Computed values

r²SCAN+rVV10 with HSE06 band edges predicts that an Ag atom occupying a Cd lattice site (Ag(Cd)) in CdSe (cadmium(II) selenide) in P63mc, hexagonal (Wyckoff position 2b at (1/3, 2/3, 0.25)) (remark: further charges may be stable) has an E(-/0) - E_VBM of 0.72 eV and an E_CBM - E(-/0) of 0.84 eV.

r²SCAN with HSE06 band edges gives antisite Ge on the Li sublattice (Ge(Li)) in Li2CaGeO4 (lithium calcium germanate) in I-42m, tetragonal an E(2+/3+) - E_VBM of 2.71 eV, an E_CBM - E(2+/3+) of 3.47 eV, an E(+/2+) - E_VBM of 2.72 eV, an E_CBM - E(+/2+) of 3.46 eV, an E(0/+) - E_VBM of 4.95 eV and an E_CBM - E(0/+) of 1.23 eV.